Computed values

| crystal | symmetry | case | functional | remark | result |
|---|---|---|---|---|---|
| CH3CC(ads) → CH2CC(ads) + H(ads) on Al-terminated Al3Ti(110) | - | - | RPBE//rev-vdW-DF2 | - | activation barrier from the adsorbed reactant 1.28 eV |
| (110)-oriented silicon with hydrogen surface termination outside the reaction site | - | band of the bend of SiH bonded to three Si (4 modes per cell) at the reacting site after the step SiH3CH3(g) → SiH2CH3* + H* (at two bonded surface atoms (bare Si and bare Si)), 1.3 nm² surface cell | DFT-PBEsol | not checked against measurements; the product may have lower forms; rough, from few k-points | infrared intensity (per cell, summed over both in-plane directions) 1100 km/mol |
| amorphous AlF3 | - | reaction Al* + 3 F* + 3 SiI4(g) → Al vacancy + AlI3(g) + 3 SiFI3(g) at a top Al atom (originally bonded to 5 F), 1.39 nm² cell | rev-vdW-DF2//r2SCAN+rVV10 | r2SCAN+rVV10 missed its lab check on which materials etch; one site of one small amorphous model | overall reaction energy per atom removed 3.19 eV |
| C_i at the Σ5 (310)[001] STGB in RuAl (CsCl type) | - | solute concentration per unit boundary area: 3.55 nm⁻² | PBEsol + Landauer transport | the same calculation in r2SCAN missed its lab check on pure metals' clean boundaries; the solute changed the boundary's structure; may not be converged | specific resistance added to the clean boundary's -0.34 fΩ m²; specific resistance 1.90 fΩ m²; mean electron reflection probability 71.4 %; Landauer conductance per area 0.3756 ×10¹⁵ S/m² |
| HfPdSi | Pnma | at the r2SCAN equilibrium geometry, lattice constants ordered b < a < c | LAK + Boltzmann transport with a constant mean free path | the same calculation in r2SCAN missed its lab check; its Fermi surface is small, so slight doping could change this greatly; the mean Hall coefficient's sign depends on the scattering that is assumed | ordinary weak-field Hall coefficient at 295 K (negative if electron-like) (field along a) -50.5 ×10⁻¹⁰ m³/C; ordinary weak-field Hall coefficient at 295 K (negative if electron-like) (field along b) 97.3 ×10⁻¹⁰ m³/C; ordinary weak-field Hall coefficient at 295 K (negative if electron-like) (field along c) 52.7 ×10⁻¹⁰ m³/C; ordinary weak-field Hall coefficient at 295 K (negative if electron-like) (averaged over directions) 33.2 ×10⁻¹⁰ m³/C |
| [Fe(H3SiO4)(H2O)5]2+ in water | - | octahedral, sextet, ligand bound by 1 O, protonated at O ×3; ligand, in any protonation state: silicate | ωB97M-V/SMD//B3LYP-D4 with no outer waters | - | HOMO energy -11.464 eV; LUMO energy (may be a diffuse state) -1.801 eV; continuum solvation energy -904.0 kJ/mol; dipole moment (about the center of mass) 14.96 D |
| dissociation of adsorbed CHC to adsorbed CH and C on the Al termination of γ-TiAl(110) | - | - | harmonic transition-state theory on RPBE//rev-vdW-DF2 | - | log10 of the forward rate constant in s⁻¹ (200 °C) 3.6; log10 of the forward rate constant in s⁻¹ (300 °C) 5.3; log10 of the forward rate constant in s⁻¹ (400 °C) 6.5; log10 of the backward rate constant in s⁻¹ (300 °C, per site at unit coverages) 4.2 |
| Ga2O3 with an amorphous structure | - | O atom (bonded to 3 Ga; 2.70 Å from the defect) at interstitial H (charge -1; as H on metal; nearest metals Ga at 1.5 Å, Ga at 2.7 Å, Ga at 2.9 Å, Ga at 3.1 Å and Ga at 3.4 Å) | DFT-r2SCAN | such values missed their lab check; a learned potential made the glass; usually not the lowest form at this charge | quadrupole coupling C_Q of ¹⁷O 3.95 MHz; field-gradient asymmetry η 0.85 |